| crystal | symmetry | experiment | method | formation energy per atom [eV/atom] |
|---|---|---|---|---|
| YScNi2Al4 | Amm2 | - | PBEsol | -0.7 |
| CoCu2Sn2 | P-6m2 | - | r2SCAN+rVV10 | 0.0 |
| Sr3Al2O6 (tristrontium aluminate) | No. 139 | Sr3Al2O6 (Pa-3): formation enthalpy = -3544.7 kJ/mol (298 K) | r2SCAN | -3.2 |
| KBaSeI | P4/mmm | - | rMS-RPBEl | -1.7 |